Calculated properties

Within r2SCAN+rVV10, a Bi$_\text{W}$ center in ReMoW$_2$S$_8$ [Imm2, No. 44] (1 in 4) is found to have an energy of substitution of 6.0 eV. Within DFT-r2SCAN, a Lu$_\text{Ba}$ center in CuCa$_2$SrBa [P2/m, No. 10] (1 in 6) (remark: doubtful: it includes the strain energy of another functional's geometry) is found to have an energy of substitution of 1.1 eV. Zn substituting for Ga in Ga2Al2AsSb3 [P-4m2] (1 in 8) was studied in DFT (LDA) (remark: doubtful: it includes the strain energy of another functional's geometry), where its energy of substitution equals 0.8 eV. A Mo$_\text{I}$ center (site 1 of 2) in AuRbI$_4$O$_{12}$ [C2, No. 5] (1 in 8) was studied in DFT-r2SCAN (remark: doubtful: it includes the strain energy of another functional's geometry), where its energy of substitution equals -5.5 eV. A C$_\text{Si}$ center (site 5 of 7) in ordered Sn$_{0.25}$Ge$_{0.3125}$Si$_{0.4375}$ [P3m1, No. 156] (1 in 21) was studied in r2SCAN+rVV10+SOC (remark: doubtful), where its energy of substitution equals 2.7 eV. A Ge$_\text{O}$ center in HgO [P3$_2$21, No. 154] (1 in 12) was studied in LAK (remark: doubtful: it includes the strain energy of another functional's geometry), where its energy of substitution equals 2.7 eV. Within rVV10, As substituting for S (site 2 of 3) in Zr2S3Te [C2/m] (1 in 18) is found to have an energy of substitution of 2.2 eV. Within DFT-HSE06, a Mn$_\text{Ru}$ center in CuRuTa [I4mm, No. 107] (1 in 9) (remark: doubtful: it includes the strain energy of another functional's geometry) is found to have an energy of substitution of 2.6 eV. A S$_\text{N}$ center (site 1 of 3) in ZrHfCN [P3m1, No. 156] (1 in 9) was studied in DFT-HSE06, where its energy of substitution equals 1.9 eV. A W$_\text{Hf}$ center (14-fold site) in Al$_2$Cu$_3$NiHf$_2$ [P3m1, No. 156] (1 in 8) was studied in r2SCAN+SOC (remark: doubtful: it includes the strain energy of another functional's geometry), where its energy of substitution equals 2.4 eV. A Te$_\text{S}$ center (site 1 of 2) in 4H-ZnS (1 in 16) was studied in DFT (LDA), where its energy of substitution equals 1.6 eV. A Cd$_\text{Pd}$ center (next to 2 Pd and 8 Ti) in Pd$_5$Ti$_3$ [P4/mmm, No. 123] (1 in 20) was studied in SevenNet-l3i5 (machine-learned potential), where its energy of substitution equals 1.2 eV.